DFT results

Formula	Space group	System	Theory	Remark	Result
ordered CuIn0.5Al0.5Se1.5S0.5	P1	-	DFT-r2SCAN	-	formation energy -0.69 eV/atom
Sc2Pt3Al intermetallic	R-3m	-	MACE-MPA-0 (machine-learned potential)	-	formation energy -1.11 eV/atom
SrCuSn3 intermetallic	I4mm	-	DFT-HSE06	without LO-TO splitting	maximum zone-center phonon frequency (no LO-TO splitting) 183 cm⁻¹
NbMoSi4	C2/m	-	DFT-r2SCAN	-	near-Fermi-level density of states (DOS, window half-width ≈ 0.2 eV) 0.266 states/eV per atom; direction-averaged ωp 4.044 eV; ⟨ρλ⟩ (orientational average) 17.80 10⁻¹⁶ Ω m²
lithium scandium bromide LiScBr4	P2/m	-	DFT (LDA)	without LO-TO splitting	maximum zone-center phonon frequency (no LO-TO splitting) 334 cm⁻¹
Ag4Al intermetallic	Immm	at p = 10 GPa	DFT-HSE06	without LO-TO splitting	maximum zone-center phonon frequency (no LO-TO splitting) 243 cm⁻¹
ordered Be2Zr0.5Ti0.5	Immm	(001) in-plane biaxial strain of +1%, no out-of-plane cell relaxation	DFT-HSE06	-	near-Fermi-level density of states (DOS, window half-width ≈ 0.2 eV) 0.385 states/eV per atom; strain energy per atom 2.479 meV per atom; mean in-plane stress (negative in compression) 3.123 GPa
Tl2PBi	I-42d	with the lattice vectors of In2PBi	MACE-MPA-0 (machine-learned potential)	without LO-TO splitting	maximum zone-center phonon frequency (no LO-TO splitting) 270 cm⁻¹
Cu2CdSnSe2Te2	Fmm2	-	PET-OMAD-S (machine-learned potential)	without LO-TO splitting	maximum zone-center phonon frequency (no LO-TO splitting) 203 cm⁻¹
Sc2Se2Te	Immm	-	DFT-PBEsol	-	compression modulus 45 GPa
MoTi2SiC4	P3m1	-	r²SCAN+rVV10	-	average volume per atom 12.3 Å^3/atom
TlGa3Al2As6	P3m1	-	rev-vdW-DF2	doubtful: it includes the strain energy of another functional's geometry	formation energy -0.25 eV/atom